crystal, space group, system, functional, result
indium gallium niobium oxide (InGaNb₂O₈), P2, -, OFR2, "E_mix (ref. InNbO₄ and GaNbO₄, both P2/c) 13.72 meV per atom"
GeNb₄Se₈, F4̄3m, -, hybrid DFT (HSE06), calculated electronic band gap 0.00 eV
manganese tantalum fluoride (MnTa₂F₁₂), P1̄, "2D sheet, number of layers: 2", DFT (LDA), magnetic moment 0.33 μB per atom
Mg₂SeTe(110) slab, P4/mmm, thickness t = 8.6 Å, hybrid DFT (HSE06), calculated electronic band gap 1.88 eV
Zr4Ru, I4/m, "(101) surface, 12.1 Å film", hybrid DFT (HSE06), calculated electronic band gap 0.00 eV
tin platinum germanide (SnPtGe), F4̄3m, "(110) face, thickness t = 8.8 Å", optB88-vdW, work function φ 4.48 eV
Pb₄Se₃Sn₂Te₃, P1, "neutral tin on the selenium site (site 1 of 3), 24 atoms per supercell, pure elements as reference", DFT-PBEsol, E_f 2.06 eV
V-Ni compound V₂Ni₁₃, P1̄, "neutral nickel vacancy (site 4 of 7), simulation box of 30 atoms", DFT-PBEsol, density of electronic states g(E) within roughly 0.4 eV on either side of the Fermi level 1.292 states/eV per atom